Computed values

compound & symmetry & system & method & remark & result \\
\hline
rhombohedral K$_2$SiH$_7$ & R$\bar{3}$m & - & DFT-PBE & - & volume per atom 13 Å^3/atom \\
C-type dipraseodymium trioxide & - & - & DFT-r2SCAN & 4f moments left out & total magnetic moment per atom 0.0 μ_B/atom \\
orthorhombic Rb$_2$CuTaSe$_4$ (rubidium copper tantalum selenide) & Fddd & - & DFT-r2SCAN & - & total magnetic moment per atom 0.0 μ_B/atom \\
orthorhombic NiMn$_2$O$_4$ (nickel manganite) & Imma & - & DFT-r2SCAN & - & crystallographic density D$_x$ 5.30 g/cm^3; energy above the lowest-energy combination of other phases 14 meV per atom; E$_{coh}$ per atom 5.04 eV atom⁻¹ \\
cubic CeIrSi (cerium iridium silicide) & P2$_1$3 & - & DFT-PBE & - & formation energy from the elements -0.9 eV atom⁻¹ \\
orthorhombic Yb-Ga compound Yb$_2$Ga & Pnma & - & DFT-r2SCAN & - & total magnetic moment per atom 0.0 μ_B/atom \\
tetragonal CsNa$_5$S$_3$ (cesium sodium sulfide) & P4/nmm & - & DFT-r2SCAN & - & formation energy from the elements -1.3 eV atom⁻¹ \\
Sr2ScTaO6 & Fm-3m & - & DFT-PBE & - & total magnetic moment per atom 0.0 μ_B/atom \\
tetragonal Fe$_4$AlSi$_8$ (iron aluminum silicide) & P4/mmm & - & DFT-r2SCAN & - & formation energy from the elements -0.2 eV atom⁻¹ \\
orthorhombic Gd-Pd-Sn compound GdPdSn & Pnma & - & DFT-PBE & - & crystallographic density D$_x$ 9.26 g/cm^3; energy above the lowest-energy combination of other phases 13 meV per atom; E$_{coh}$ per atom 4.43 eV atom⁻¹; DOS at E$_F$ 0.61 per eV per atom \\
NaTaO2 & P-6m2 & - & DFT-HSE06 & - & total magnetic moment per atom 0.0 μ_B/atom \\
hexagonal Gd-Cu-Al compound Gd$_3$CuAl$_5$ & P$\bar{6}$2m & - & DFT-r2SCAN & - & crystallographic density D$_x$ 5.97 g/cm^3; energy above the lowest-energy combination of other phases 42 meV per atom; E$_{coh}$ per atom 4.25 eV atom⁻¹; DOS at E$_F$ 0.43 per eV per atom \\
cubic La-Mg-Co compound LaMgCo$_4$ & F$\bar{4}$3m & - & DFT-PBE & - & formation energy from the elements 0.0 eV atom⁻¹ \\
orthorhombic BaRh$_3$P$_3$ (barium rhodium phosphide) & Fmmm & - & r²SCAN+rVV10 & - & total magnetic moment per atom 0.0 μ_B/atom \\
trigonal SrMnTeO$_6$ & P312 & - & DFT-HSE06 & - & theoretical E$_g$ (direct) 4.37 eV \\
Heusler LiNi$_2$Ge & - & - & DFT-PBE & - & total magnetic moment per atom 0.0 μ_B/atom \\
rhombohedral La$_2$WMoN$_6$ (lanthanum tungsten molybdenum nitride) & R3 & - & DFT-HSE06 & - & theoretical E$_g$ (direct) 2.22 eV \\
orthorhombic FeCrO$_4$Br & Imm2 & - & r²SCAN+U+rVV10 & - & volume per atom 17 Å^3/atom \\
hexagonal Mn$_4$Ni$_3$Cu$_3$Si$_2$ (manganese nickel copper silicide) & P$\bar{6}$m2 & pair: Cu Ni & PET-OMATPES, in a cluster expansion on structures that the potential relaxed and DFT didn't & - & disordering temperature T$_{dis}$ (MLIP-CE) 200 K; complete disordering temperature (MLIP-based cluster expansion) 220 K; fraction of antisite defects at 1000 K (ML potential cluster expansion) 50 %; energy of ordering from the cluster expansion of a machine-learned force field 7 meV per atom \\
monoclinic LiBe$_2$H$_5$ (lithium beryllium hydride) & P2 & - & DFT-PBE & - & volume per atom 9 Å^3/atom \\
rhombohedral NiTiF$_6$ (nickel titanium fluoride) & R$\bar{3}$ & - & DFT-r2SCAN & - & volume per atom 13 Å^3/atom \\
monoclinic Fe$_9$Si$_5$O$_{20}$ & C2 & - & r²SCAN+U & - & volume per atom 10 Å^3/atom \\
monoclinic ordered TeI$_{0.5}$Br$_{0.5}$ & Cm & - & r²SCAN+rVV10 & - & total magnetic moment per atom 0.0 μ_B/atom \\
monoclinic K$_2$HgPt$_2$Te$_4$ (potassium mercury platinum telluride) & C2/m & - & DFT-PBE & - & crystallographic density D$_x$ 6.25 g/cm^3; energy above the lowest-energy combination of other phases 119 meV per atom; E$_{coh}$ per atom 3.01 eV atom⁻¹ \\